Simulation summary

r2SCAN gives hcp PtH a crystal density of 18.01 g/cm3, an energy relative to competing phases of 280 meV/atom, an E_coh per atom of 3.73 eV/atom and a density of states at the Fermi energy of 0.24 per eV per atom. r2SCAN+D4 predicts that PTeO₄F (P1̄, #2) has a heat of formation of -2.0 eV/atom. r2SCAN+rVV10 gives NaBe2F5 (Cm) an atomic volume of 11 Å³/atom. r2SCAN+rVV10 gives HfS2 (P63mc) a calculated band gap of the free-standing monolayer of 1.63 eV. PBE gives LuCuGe (P6₃mc, #186) a heat of formation of -0.6 eV/atom. r2SCAN gives Rb₄CO₂(C₂O₄)₂ (P2/m, #10) an atomic volume of 17 Å³/atom. r2SCAN gives BaNH (Pnma, #62) a heat of formation of -0.7 eV/atom. In the lab, BaNH (Fm-3m) shows a formation enthalpy of -225 kJ/mol, or -0.777 eV/atom (298 K). PBEsol predicts that LiMnVO5 (P-1) has a crystal density of 3.34 g/cm3. PBE predicts that UTa₅Si₃ (Fmmm, #69) has a net magnetization of 0.2 μB/atom. r2SCAN+U predicts that Ni₇O₈ (Pmmm, #47) has a crystal density of 6.30 g/cm3 and an energy relative to competing phases of 39 meV/atom. r2SCAN predicts that LiAlSiI₃Br₅ (P2₁3, #198) has a crystal density of 3.41 g/cm3, an energy relative to competing phases of 35 meV/atom and an E_coh per atom of 2.86 eV/atom. r2SCAN predicts that La₂Lu₂Ni₃O₉ (C2/m, #12) has a calculated E_g of 2.0 eV.